Within DFT-PBEsol, ordered Zn<sub>0.75</sub>Hg<sub>0.25</sub>S<sub>0.25</sub>Se<sub>0.25</sub>Te<sub>0.5</sub> (space group Fmm2) is found to have an electron effective mass m* of 0.05 m_e.
Within DFT-PBEsol, Sr<sub>2</sub>HfS<sub>4</sub> (space group Pbam) is found to have an electron effective mass m* of 0.52 m_e.
Within DFT-HSE06, an atomically thin sheet of PbO (space group P6<sub>3</sub>mc) (1-layer slab) is found to have an electron effective mass m* of 0.55 m_e.
Mg<sub>2</sub>HgSe<sub>3</sub> (space group Cc) was studied in r2SCAN+SOC, where its electron effective mass m* equals 0.18 m_e.
MgCdTe2 (space group Cm) was studied in DFT-r2SCAN, where its electron effective mass m* equals 0.16 m_e.
CsRbNa2Cu2P2 (space group Pm) was studied in DFT (LDA), where its electron effective mass m* equals 0.22 m_e.
Within DFT-r2SCAN, YAsO<sub>4</sub> (space group P6<sub>2</sub>22) is found to have an electron effective mass m* of 0.65 m_e.
Within r2SCAN+D3(BJ), CuBiO<sub>2</sub> (space group C2/m) is found to have an electron effective mass m* of 0.37 m_e.